Relaxed structures from a DFT study of interstitial H in amorphous In-Sn-Zn oxide (In:Sn:Zn = 1:1:1)

They can include metastable forms and reference structures, such as a clean host or a free molecule. Learned potentials proposed many of the starting structures, and made any amorphous part.

A periodic cell (HIn20O90Sn20Zn20, charge -1), relaxed in r2SCAN:
151
Lattice="12.3666 0 0 0 12.3666 0 0 0 12.3666" pbc="T T T"
O 1.008 7.04 0.018
H 4.234 5.913 0.143
O 1.871 11.075 0.143
O 2.631 1.989 0.174
Zn 0.826 9.361 0.233
O 0.664 4.153 0.347
O 3.318 5.504 0.286
O 5.669 6.67 0.303
O 5.708 10.084 0.287
O 3.74 8.355 0.479
O 6.096 3.997 0.608
O 9.627 0.041 0.725
In 4.499 2.789 0.749
O 8.836 9.084 0.697
Zn 9.161 5.397 0.892
O 11.465 10.093 0.872
Sn 7.894 0.976 1.234
O 10.819 6.696 1.212
O 0.423 0.788 1.269
O 5.917 1.417 1.445
Zn 7.337 9.977 1.392
O 4.023 11.721 1.439
O 10.371 4.027 1.472
Sn 2.561 7.028 1.483
Sn 1.422 2.531 1.731
Sn 11.987 5.194 2.023
O 1.743 8.779 1.96
In 4.402 9.609 2.004
Sn 2.052 11.907 1.982
In 11.259 11.911 2.112
O 3.135 3.544 2.205
O 7.747 5.579 2.217
Zn 6.12 6.75 2.218
In 10.303 8.725 2.213
Zn 6.991 3.753 2.288
O 7.399 11.725 2.406
Zn 5.388 0.066 2.657
O 8.297 2.313 2.667
O 1.451 5.815 2.662
O 6.276 8.815 2.662
O 4.037 6.558 2.871
O 0.082 3.364 2.965
O 2.358 1.169 3.107
In 10.247 2.918 3.234
O 0.661 11.097 3.176
O 10.072 10.643 3.324
O 5.477 3.819 3.632
Zn 9.017 6.042 3.629
O 8.85 7.933 3.596
O 11.918 8.426 3.626
O 3.219 10.348 3.581
O 10.648 0.889 3.682
Sn 3.332 4.805 3.698
O 10.973 5.494 3.819
Sn 1.419 9.288 3.855
In 8.585 12.002 4.195
O 6.291 6.779 4.431
O 5.547 0.177 4.513
Sn 7.182 8.636 4.555
Zn 5.334 2.062 4.792
O 1.986 3.988 4.935
O 8.387 4.711 4.869
O 2.366 7.788 4.934
Zn 11.172 10.011 4.88
Zn 2.274 1.13 5.039
Zn 0.116 4.397 5.041
Zn 11.219 7.118 4.957
Zn 4.502 10.984 5.105
Sn 6.363 4.9 5.175
O 8.035 10.315 5.213
O 10.923 3.091 5.321
O 5.338 9.263 5.272
In 4.358 7.449 5.356
O 4.278 5.325 5.454
Sn 10.963 0.993 5.734
O 8.865 1.094 5.683
O 0.704 9.707 5.736
O 3.737 2.11 5.937
O 10.445 8.527 5.944
O 6.39 3.095 6.048
O 0.622 0.918 6.109
O 0.004 6.087 6.157
O 10.738 11.393 6.223
O 3.111 11.88 6.165
In 9.524 4.135 6.472
O 7.704 8.133 6.571
In 1.37 7.824 6.784
In 2.76 3.767 6.9
Sn 9.104 9.598 6.868
O 6.78 5.492 7.144
In 1.453 11.083 7.064
O 4.688 7.462 7.542
In 4.244 0.729 7.558
Zn 8.437 1.22 7.581
O 0.645 3.689 7.561
O 2.22 5.859 7.614
O 10.719 1.351 7.784
O 8.391 11.285 7.758
O 8.408 3.239 7.931
O 2.499 9.364 7.931
Sn 6.364 3.654 7.977
O 5.323 11.375 8.04
O 4.442 4.258 8.126
O 10.437 5.098 8.066
Sn 6.724 7.291 8.143
In 0.451 1.729 8.229
Sn 0.035 5.514 8.177
Zn 4.488 9.611 8.306
O 5.881 1.753 8.442
O 2.663 1.92 8.379
O 0.248 7.491 8.506
O 10.329 9.684 8.481
In 10.591 11.709 8.511
O 0.433 11.923 8.626
Sn 3.829 6.025 8.819
O 6.406 9.142 8.942
O 8.326 6.787 9.188
Sn 7.037 11.109 9.259
O 8.15 0.727 9.478
Zn 11.605 8.748 9.495
In 9.122 4.629 9.674
O 5.558 6.394 9.825
Zn 2.242 8.838 9.887
O 6.981 3.778 9.963
O 2.648 4.154 10.173
O 2.729 6.944 10.202
O 12.277 5.359 10.328
O 2.866 0.077 10.367
Sn 6.533 1.683 10.409
O 0.684 1.866 10.402
Sn 2.774 2.129 10.443
O 4.058 9.553 10.393
O 10.23 3.088 10.56
O 0.657 9.679 10.597
O 8.289 10.239 10.604
O 10.909 12.06 10.626
O 5.963 12.115 10.719
In 0.794 11.899 10.789
Zn 9.63 1.288 10.86
In 8.362 8.046 10.938
O 4.732 2.343 11.011
O 10.456 8.313 10.994
Zn 11.951 3.374 11.197
Sn 1.743 5.489 11.283
In 6.517 5.238 11.426
O 8.593 5.729 11.496
Sn 5.418 8.374 11.485
In 4.161 11.365 11.604
Zn 11.481 6.94 11.742
O 7.937 1.849 11.846
In 9.945 10.536 11.83

A periodic cell (HIn20O90Sn20Zn20, charge -1), relaxed in HSE06:
151
Lattice="12.3666 0 0 0 12.3666 0 0 0 12.3666" pbc="T T T"
H 4.195 5.916 0.146
O 1.812 11.173 0.112
O 2.616 1.95 0.198
O 0.636 4.139 0.339
O 3.268 5.534 0.277
O 5.616 6.628 0.303
Zn 0.85 9.474 0.284
O 5.676 10.106 0.33
O 3.738 8.345 0.501
O 6.086 3.953 0.577
In 4.5 2.739 0.74
O 8.832 9.147 0.735
O 9.629 0.034 0.758
Zn 9.139 5.425 0.872
O 11.441 10.096 0.882
O 0.377 0.879 1.307
Sn 7.903 0.976 1.255
O 10.761 6.757 1.313
Zn 7.308 9.986 1.437
O 5.922 1.396 1.46
O 10.357 4.078 1.493
Sn 2.531 7.015 1.478
O 3.967 11.705 1.455
Sn 1.408 2.62 1.713
Sn 2.014 12.049 1.898
Sn 11.95 5.229 2.035
O 1.743 8.777 1.952
In 4.353 9.605 2.015
In 11.265 11.928 2.125
O 3.146 3.586 2.157
O 7.726 5.592 2.207
Zn 6.1 6.766 2.212
Zn 6.974 3.771 2.271
In 10.257 8.788 2.284
O 7.423 11.748 2.447
O 8.312 2.353 2.627
O 1.385 5.848 2.627
Zn 5.375 0.048 2.658
O 6.235 8.826 2.693
O 3.999 6.538 2.87
O 0.071 3.408 2.973
O 2.354 1.237 3.09
O 0.736 11.12 3.11
In 10.257 2.921 3.217
O 10.105 10.675 3.362
O 5.471 3.837 3.65
Zn 9.002 6.053 3.617
O 8.806 7.947 3.601
O 11.936 8.483 3.635
O 10.657 0.91 3.68
Sn 3.429 4.769 3.693
O 3.28 10.242 3.662
O 10.948 5.52 3.828
Sn 1.448 9.312 3.849
In 8.606 11.967 4.236
O 6.269 6.777 4.434
O 5.515 0.163 4.513
Sn 7.158 8.621 4.577
Zn 5.352 2.04 4.839
O 2.045 4.003 4.894
O 8.369 4.753 4.895
Zn 11.272 7.128 4.944
Zn 11.205 10.017 4.93
Zn 2.274 1.127 5.028
Zn 0.154 4.379 5.013
O 2.362 7.794 4.955
Zn 4.512 10.958 5.14
Sn 6.365 4.916 5.201
O 8.046 10.279 5.225
O 10.897 3.103 5.306
In 4.343 7.451 5.371
O 5.36 9.237 5.351
O 4.301 5.335 5.463
Sn 10.969 1.016 5.722
O 8.871 1.083 5.676
O 0.737 9.715 5.734
O 10.435 8.517 5.922
O 3.735 2.097 5.95
O 0.613 0.955 6.08
O 6.391 3.111 6.058
O 0.036 6.067 6.138
O 10.749 11.43 6.205
O 3.111 11.88 6.192
In 9.528 4.167 6.463
O 7.71 8.092 6.577
In 1.383 7.8 6.793
In 2.782 3.771 6.87
Sn 9.095 9.54 6.879
In 1.501 11.033 7.088
O 6.766 5.485 7.163
O 0.678 3.657 7.477
In 4.239 0.724 7.575
Zn 8.471 1.265 7.572
O 2.238 5.835 7.615
O 4.687 7.441 7.558
O 10.737 1.342 7.775
O 8.415 11.233 7.755
O 8.406 3.275 7.919
Sn 6.36 3.652 7.99
O 2.509 9.332 7.954
O 5.325 11.374 8.04
O 4.439 4.249 8.115
O 10.456 5.086 8.054
Sn 0.066 5.467 8.137
In 0.485 1.714 8.181
Sn 6.716 7.275 8.153
Zn 4.51 9.595 8.327
O 5.863 1.761 8.443
O 2.674 1.9 8.396
O 10.379 9.668 8.428
O 0.243 7.446 8.485
In 10.596 11.689 8.466
O 0.441 11.905 8.585
Sn 3.841 6.005 8.819
O 6.434 9.139 8.901
O 8.333 6.803 9.18
Sn 7.048 11.097 9.23
O 8.133 0.723 9.431
Zn 11.604 8.703 9.48
In 9.128 4.647 9.667
O 5.574 6.349 9.8
Zn 2.262 8.802 9.919
O 6.965 3.746 9.967
O 0.038 5.157 10.178
O 2.723 6.898 10.187
O 2.74 4.106 10.26
O 2.876 0.048 10.362
Sn 6.53 1.654 10.392
O 0.694 1.822 10.361
O 4.085 9.524 10.424
Sn 2.775 2.094 10.452
O 10.195 3.1 10.57
O 0.667 9.648 10.616
O 8.294 10.254 10.581
O 10.894 12.042 10.589
In 0.785 11.882 10.718
O 5.978 12.082 10.685
Zn 9.616 1.289 10.809
In 8.305 8.077 10.91
O 4.73 2.228 11.039
O 10.402 8.372 10.977
Zn 11.964 3.352 11.109
Sn 1.723 5.452 11.258
In 6.496 5.224 11.422
O 8.554 5.72 11.478
Sn 5.445 8.376 11.545
In 4.192 11.362 11.584
O 7.921 1.754 11.831
In 9.915 10.565 11.841
Zn 11.49 7.321 12.008
O 0.978 6.997 12.356

A periodic cell (In20O90Sn20Zn20), relaxed in r2SCAN:
150
Lattice="12.3666 0 0 0 12.3666 0 0 0 12.3666" pbc="T T T"
O 0.991 7.066 0.029
O 2.642 2.127 0.144
O 5.585 9.983 0.066
O 1.934 10.984 0.139
O 3.171 5.26 0.163
Zn 0.846 9.249 0.192
O 0.574 4.112 0.361
O 4.162 7.848 0.534
O 9.622 0.16 0.62
In 4.357 3.341 0.585
O 5.888 4.714 0.694
O 8.849 9.166 0.69
Zn 9.149 5.313 0.94
O 11.514 10.066 0.862
O 0.484 0.748 1.234
Sn 7.869 1.101 1.197
O 10.785 6.659 1.211
Zn 7.217 9.968 1.219
O 5.916 1.892 1.441
Sn 2.657 6.774 1.395
O 4.093 11.74 1.384
O 10.386 3.963 1.481
Sn 1.447 2.502 1.76
Zn 6.066 6.668 1.866
O 2.1 8.687 1.877
In 4.341 9.517 1.885
Sn 11.981 5.174 2.037
Sn 2.106 11.846 1.989
In 11.28 11.913 2.064
Zn 6.841 3.736 2.248
O 7.724 5.562 2.23
In 10.29 8.711 2.177
O 7.309 11.803 2.217
O 3.134 3.503 2.311
Zn 5.312 0.38 2.494
O 6.236 8.787 2.543
O 8.284 2.334 2.708
O 1.433 5.809 2.685
O 4.128 6.4 2.797
O 0.099 3.338 2.998
O 2.359 1.112 3.119
O 0.651 10.996 3.081
In 10.252 2.907 3.252
O 10.052 10.66 3.255
O 11.957 8.36 3.524
O 3.199 10.418 3.47
Zn 8.979 6.059 3.63
O 8.819 7.952 3.56
O 10.643 0.863 3.656
O 5.464 3.873 3.708
Sn 1.457 9.206 3.735
Sn 3.388 4.772 3.787
O 10.933 5.461 3.814
In 8.502 12.047 4.062
O 5.568 0.252 4.362
Sn 7.13 8.684 4.453
O 6.283 6.858 4.565
Zn 5.368 2.095 4.824
Zn 11.187 10 4.78
O 8.378 4.789 4.938
Zn 11.182 7.107 4.911
O 2.398 7.768 4.885
Zn 4.496 11.073 4.939
O 2.004 3.954 4.992
Zn 0.123 4.357 5.044
Zn 2.296 1.165 5.05
O 7.997 10.358 5.116
Sn 6.366 4.973 5.225
O 5.299 9.339 5.173
O 10.903 3.05 5.338
In 4.375 7.505 5.423
O 4.281 5.38 5.532
O 0.695 9.684 5.61
Sn 10.92 0.939 5.713
O 8.834 1.027 5.664
O 10.389 8.544 5.85
O 3.771 2.102 5.971
O 0.602 0.845 6.077
O 6.41 3.148 6.072
O 12.314 6.069 6.14
O 10.7 11.321 6.219
O 3.156 11.866 6.164
In 9.509 4.098 6.489
In 1.302 7.802 6.69
O 7.596 8.34 6.694
Sn 9.107 9.711 6.775
In 1.397 11.106 6.928
In 2.748 3.738 6.962
O 6.767 5.546 7.23
In 4.237 0.69 7.592
Zn 8.418 1.128 7.605
O 0.586 3.673 7.554
O 2.177 5.858 7.57
O 4.66 7.539 7.627
O 10.694 1.288 7.761
O 2.4 9.359 7.835
O 8.296 11.293 7.79
O 8.406 3.162 7.948
Sn 6.366 3.667 7.992
O 10.376 5.104 8.095
In 0.416 1.713 8.238
O 4.45 4.298 8.171
Sn 12.36 5.508 8.175
Sn 6.678 7.376 8.178
O 5.308 11.312 8.173
Zn 4.322 9.654 8.331
O 2.644 1.913 8.36
O 5.865 1.754 8.46
O 0.209 7.501 8.456
O 10.248 9.669 8.46
In 10.639 11.67 8.527
O 0.458 11.901 8.586
Sn 3.716 6.013 8.852
O 8.055 6.757 9.419
O 6.245 9.051 9.412
Sn 7.027 11.115 9.381
Zn 11.54 8.733 9.453
O 8.114 0.694 9.571
In 9.204 4.397 9.715
Zn 2.018 8.777 9.734
O 6.982 3.829 9.96
O 2.495 4.167 10.007
O 5.302 6.536 10.03
O 2.568 6.951 10.167
O 12.181 5.37 10.332
O 2.883 0.121 10.35
Sn 6.494 1.73 10.433
O 0.688 1.803 10.403
Sn 2.755 2.17 10.429
O 3.781 9.558 10.376
O 10.328 2.865 10.497
O 0.569 9.702 10.572
O 10.947 11.996 10.617
O 8.289 10.192 10.658
In 0.83 11.869 10.77
O 5.951 12.176 10.822
Zn 9.611 1.167 10.987
O 4.723 2.52 10.982
In 8.479 8.032 11.047
O 10.518 8.3 11.024
Sn 5.174 8.35 11.21
Zn 11.934 3.23 11.318
Sn 1.652 5.444 11.267
In 6.675 5.425 11.299
O 8.829 5.538 11.469
In 4.115 11.392 11.589
Zn 11.429 6.8 11.72
O 7.894 2.044 11.85
In 10.004 10.526 11.827
O 6.747 7.41 12.117
